DFT-PBEsol predicts that ordered In1.5Ga0.5O3 (space group R3) (+1.5% biaxial strain parallel to (0001), zero out-of-plane strain) has a calculated bandgap of 1.15 eV. DFT-PBEsol predicts that Al2NP (space group P3m1) ((0001)-plane biaxial strain: +2%) has a lowest optical phonon frequency at Γ (imaginary shown as negative) of 144.8 1/cm. DFT-r2SCAN gives Ba3ZrSn2O9 (barium zirconium tin oxide) (space group Cmmm) a calculated direct band gap of 3.186 eV. PET-OMat-S (machine-learned potential) gives TiVO4 (titanium vanadium oxide) (space group I-4m2) (+3.6% [001] uniaxial strain) an atomic volume of 11.8 Å³ per atom.